First-principles data

| compound | symmetry | theory | remark | result |
|---|---|---|---|---|
| CsKLi2ZrS4 | P2 | PET-OMAD-S (machine-learned potential) | doubtful: the cell is unstable against strain in DFT | isotropic shear modulus μ (Hill approximation) 8.75 GPa; polycrystalline Young's modulus (Hill) 22.27 GPa; ν_H 0.273; longitudinal acoustic velocity (polycrystalline average) 3.165 km/s; S-wave velocity of the polycrystalline material 1.769 km/s; Debye temperature (elastic) 196.0 K |
| triclinic BaPb3Ga4O10 | P1 | SevenNet-0 (machine-learned potential) | - | isotropic shear modulus μ (Hill approximation) 23.22 GPa; polycrystalline Young's modulus (Hill) 61.05 GPa; ν_H 0.315; longitudinal acoustic velocity (polycrystalline average) 3.563 km/s; S-wave velocity of the polycrystalline material 1.854 km/s; Debye temperature (elastic) 243.3 K |
| Sc3Co6AlIn2 | C2/m | PET-OMat-S (machine-learned potential) | - | isotropic shear modulus μ (Hill approximation) 61.53 GPa; polycrystalline Young's modulus (Hill) 159.8 GPa; ν_H 0.298; longitudinal acoustic velocity (polycrystalline average) 5.481 km/s; S-wave velocity of the polycrystalline material 2.938 km/s; Debye temperature (elastic) 400.9 K |
| tetragonal SrPdCl4 | I4/mcm | PET-OMat-S+D3(BJ) (machine-learned potential) | - | isotropic shear modulus μ (Hill approximation) 13.48 GPa; polycrystalline Young's modulus (Hill) 36.22 GPa; elastic stiffness constant C11 50.28 GPa; elastic stiffness constant C12 31.08 GPa; elastic stiffness constant C13 30.14 GPa; elastic stiffness constant C33 65.80 GPa |
| orthorhombic Hf4Zr2TiCrN4 | Imm2 | PET-OMat-S (machine-learned potential) | - | isotropic shear modulus μ (Hill approximation) 93.13 GPa; polycrystalline Young's modulus (Hill) 239.5 GPa; maximum zone-centre phonon frequency ω_max of the modelled cell 568.8 1/cm; ν_H 0.286; longitudinal acoustic velocity (polycrystalline average) 5.571 km/s; S-wave velocity of the polycrystalline material 3.052 km/s |
| rhombohedral Ba2SrW2O9 | R-3m | MACE-MPA-0+D3(BJ) (machine-learned potential) | - | isotropic shear modulus μ (Hill approximation) 56.04 GPa; polycrystalline Young's modulus (Hill) 142.3 GPa; elastic stiffness constant C11 201.9 GPa; elastic stiffness constant C12 72.17 GPa; elastic stiffness constant C13 61.73 GPa; elastic stiffness constant C33 146.8 GPa |
| orthorhombic V9TiRe2 | Cmmm | PET-OMat-S (machine-learned potential) | - | isotropic shear modulus μ (Hill approximation) 35.33 GPa; polycrystalline Young's modulus (Hill) 99.91 GPa; maximum zone-centre phonon frequency ω_max of the modelled cell 288.9 1/cm; ΔE_mix vs. P4/mmm V3Re and P4/mmm V3Ti -5.233 meV atom⁻¹; ν_H 0.414; longitudinal acoustic velocity (polycrystalline average) 5.226 km/s |
| rhombohedral BaPtCuZn | R3m | SevenNet-l3i5 (machine-learned potential) | - | isotropic shear modulus μ (Hill approximation) 16.98 GPa; polycrystalline Young's modulus (Hill) 46.30 GPa; elastic stiffness constant C11 118.6 GPa; elastic stiffness constant C12 61.54 GPa; elastic stiffness constant C13 21.85 GPa; elastic stiffness constant C33 82.12 GPa |